Computed values

| formula | space group | system | expt. | functional | remark | result |
|---|---|---|---|---|---|---|
| MgLaHg$_2$ intermetallic | Fm$\bar{3}$m, No. 225 | - | - | PBE | - | lattice constant a 7.445 Å; density 9.084 g/cm³; mean distance to the nearest neighbour 3.224 Å; shortest distance between two atoms 3.224 Å |
| SrPbHfTiO$_6$ | I$\bar{4}$, No. 82 | - | - | LDA+U | doubtful: the cell and its end members may not have kept one structure | energy of mixing from Sr2HfTiO6 and Pb2HfTiO6 in the I4/m structure -0.336 meV/atom |
| platinum telluride PtTe$_2$ | - | two-dimensional (2D) nanosheet | - | LDA | - | ionization energy 4.98 eV |
| copper indium aluminum oxide Cu$_2$InAlO$_4$ | C2/m, No. 12 | (010) surface, d$_{slab}$ = 4.6 Å | - | PBEsol | - | ionization energy 4.71 eV |
| LaBi$_3$ intermetallic | Pm$\bar{3}$m, No. 221 | (111) surface, d$_{slab}$ = 8.7 Å | - | r2SCAN | - | density of states within about 0.2 eV of the Fermi level 0.495 states/eV per atom |
| Hg3SeTe2 | I-4m2 | (100) surface, 9.0 Å film | - | PET-OMat-S+D3(BJ) (machine-learned potential) | - | surface energy 0.26 J/m2 |
| hafnium oxide HfO$_2$ | Pbca, No. 61 | neutral native O interstitial, 24-atom supercell | undoped HfO2 (monoclinic, P21/c): band gap = 6.0 eV (approximate) | HSE06@PBE | - | computed widest gap near the Fermi level 6.144 eV; computed gap between filled and empty levels 6.144 eV |
| TiNiGeV | Pmn2$_1$, No. 31 | - | - | PBEsol | - | computed band gap 0.00 eV |
| SrPtIn$_2$ intermetallic | Cmcm, No. 63 | (001) surface, d$_{slab}$ = 16.0 Å | - | PBEsol | doubtful | density of states within about 0.2 eV of the Fermi level 0.543 states/eV per atom |
| magnesium zinc sulfide Mg$_2$ZnS$_3$ | P$\bar{3}$m1, No. 164 | - | - | PBEsol | - | lattice constant a 3.629 Å; lattice constant c 8.867 Å |
| ordered TaAs$_{0.5}$P$_{0.5}$ | Imm2, No. 44 | - | - | LDA | - | density of states within about 0.4 eV of the Fermi level 0.192 states/eV per atom |
| ordered Hg$_{0.5}$Zn$_{0.5}$O(11$\bar{2}$0) surface | P3m1, No. 156 | d$_{slab}$ = 10.0 Å | - | PBE+D3 | - | ionization energy 5.86 eV |
| AlZr | P-6m2 | - | - | SevenNet-0 (machine-learned potential) | - | volume 20.2 Å³/atom |
| ZrTiSi$_2$N$_4$O$_2$ | P1, No. 1 | - | - | PBEsol | - | volume 14.4 Å³/atom |
| scandium tantalum oxide ScTaO$_4$ | P$\bar{1}$, No. 2 | (010) surface, d$_{slab}$ = 10.2 Å | - | r2SCAN | - | mean distance to the nearest neighbour 1.966 Å; distance between the film's outermost nuclei 9.197 Å; shortest distance between two atoms 1.894 Å |
| magnesium aluminum silicide Mg$_3$AlSi$_8$ | R$\bar{3}$m, No. 166 | - | - | r2SCAN | doubtful: the cell and its end members may not have kept one structure | energy of mixing from MgSi2 and AlSi2 in the R-3m structure 8.749 meV/atom |